SevenNet-l3i5 (machine-learned potential) run on Zr3Pb2BaO9 (C2, No. 5) finished: volume per atom = 15.4 A^3/atom
DFT (r2SCAN) run on FeIn2Se4 (I-42m), (101) surface, 5.1 Å film (remark: doubtful) finished: electron affinity = 4.59 eV
DFT (PBEsol) run on HgGe2Se2Te (Cm, No. 8) finished: volume per atom = 23.7 A^3/atom
DFT (r2SCAN) run on Ba3Sn2O7 (I4/mmm), Fe substituting for Sn, 1 in 4 finished: net spin magnetisation per cell = 4 Bohr magnetons, maximum atom-resolved spin moment = 3.295 Bohr magnetons
hybrid DFT (HSE06) run on Y4ZnGa3 (Imm2), (010) surface, 8.6 Å film finished: calculated band gap = 0.00 eV
hybrid DFT (HSE06) run on artroeite (H2PbAlO2F3), neutral missing F atom (v_{F}) (next to 1 Al), vs. pure elements, 36 atoms/cell finished: ΔEf = 5.98 eV
HSE12s run on Al2BP3 (100) surface (Imm2, No. 44), 9.0-Å-thick slab finished: electron affinity = 4.54 eV
DFT (PBEsol) run on Ni2SrSb2 (P4/nmm, No. 129) finished: volume per atom = 20.1 A^3/atom
DFT (r2SCAN) run on AlZn3 (P4/mmm, No. 123), Cu at the Zn position (Cu_{Zn}) (next to 4 Al and 8 Zn), substituted fraction x = 1/24 finished: a = 2.768 angstrom, unit-cell edge length c = 7.672 angstrom, mean dopant–neighbour distance over the 12 closest atoms = 2.716 angstrom, per-atom volume change ΔV/V0 = -0.908 %
HSE12 run on Sn2Pb3Se2Te3 (100) surface (C2/m, No. 12), 12.7-Å-thick slab finished: electron affinity = 3.84 eV
DFT (r2SCAN) run on TiTaAlN (P-6m2) finished: a = 2.987 angstrom, unit-cell edge length c = 13.90 angstrom
DFT (r2SCAN) run on argutite (GeO2), Ga at the Ge position (Ga_{Ge}), substituted fraction x = 1/8 finished: a = 4.435 angstrom, unit-cell edge length c = 2.889 angstrom, mean dopant–neighbour distance over the 6 closest atoms = 1.951 angstrom, per-atom volume change ΔV/V0 = 1.326 %